Crystal & Space group & Theory & Remark & Result \\
\hline
Na$_2$U$_2$O$_7$ (SDU) & C2/m, monoclinic & r²SCAN & - & mean Bader charge (Na) 0.91 e; mean Bader charge (U) 3.00 e; mean Bader charge (O) -1.12 e \\
RuTlNaF$_6$ & P312, trigonal & r²SCAN & - & nearest neighbours (Ru–F) 1.93 Å; nearest neighbours (Na–F) 2.30 Å; nearest neighbours (Tl–F) 2.77 Å \\
NpCuCaSe$_3$ & Cmcm, orthorhombic & r2SCAN shifted to the HSE06 gap & - & refractive index at 589 nm (along a) 3.04; refractive index at 589 nm (along b) 2.81; refractive index at 589 nm (along c) 2.99 \\
PdCoCa$_2$O$_5$ & Cmc2$_1$, orthorhombic & r2SCAN+U & - & bulk modulus 121 GPa \\
NiLaPoO$_6$ & C2, monoclinic & HSE & - & computed band gap 2.5 eV \\
Gd2NF3 & C2/m & r2SCAN shifted to the HSE06 gap & - & refractive index at long wavelengths 1.91; electronic permittivity 3.63; refractive index at 589 nm 1.94; birefringence at long wavelengths 0.068; birefringence at 589 nm 0.077; Abbe number 34 \\
YRuZn2 & P21/m & r²SCAN & - & interband ε2 (0.5 eV) 87; interband ε2 (0.75 eV) 62; interband ε2 (1 eV) 42; interband ε2 (1.25 eV) 31; interband ε2 (1.5 eV) 27; interband ε2 (2 eV) 19 \\
FeNi2Zn & I4/mmm & r²SCAN & - & site moments (Fe) 3.11 μB; site moments (Ni) 0.64 μB; site moments (Zn) -0.04 μB \\
Zn$_5$Co & Cmmm, orthorhombic & r²SCAN & - & mean Bader charge (Co) -0.14 e; mean Bader charge (Zn) 0.03 e \\
Au$_5$RhMg$_2$ & Pbam, orthorhombic & r²SCAN & - & states at the Fermi level per eV per atom of its element (Rh 4d) 0.35; states at the Fermi level per eV per atom of its element (Au 5d) 0.057 \\
PtIrW & Imm2, orthorhombic & r²SCAN & - & colour CIELAB (L*) 81; colour CIELAB (a*) -1; colour CIELAB (b*) -2; colour CIELAB (C*) 2 \\
Sc$_2$N & I4$_1$/amd, tetragonal & r²SCAN & metallic, and in good metals electrons carry most of the heat & electronic thermal conductivity by Wiedemann Franz at 300 K 7.5 W/(m K); bulk over shear modulus 1.41; longitudinal sound speed 8.06 km/s; transverse sound speed 4.87 km/s; mean sound speed 5.38 km/s; Debye temperature 636 K; minimum lattice thermal conductivity 1.6 W/(m K) \\
Sn$_6$Mn$_6$Sm & P6/mmm, hexagonal & r²SCAN & - & states at the Fermi level per eV per atom of its element (Sm 5d) 0.68; states at the Fermi level per eV per atom of its element (Mn 3d) 0.63; states at the Fermi level per eV per atom of its element (Sn 5s) 0.057; states at the Fermi level per eV per atom of its element (Sn 5p) 0.28 \\
ScC (scandium monocarbide) & Pnma, orthorhombic & r²SCAN & - & reflectance (450 nm) 27 %; reflectance (550 nm) 28 %; reflectance (633 nm) 30 %; reflectance (650 nm) 31 % \\
Ir$_2$ScSiB & I4mm, tetragonal & r²SCAN & - & field gradient Vzz (Sc) -3.42 ×10²¹ V/m²; field gradient's asymmetry (Sc) 0.00; quadrupole coupling size (Sc) 18.2 MHz; highest NQR line (Sc) 3.90 MHz; field gradient Vzz (Si) -1.52 ×10²¹ V/m²; field gradient's asymmetry (Si) 0.00 \\
Fe$_3$Mn$_8$N$_8$ & C2/m, monoclinic & r²SCAN & - & nearest neighbours (Fe–N) 1.95 Å; nearest neighbours (Mn–N) 1.99 Å \\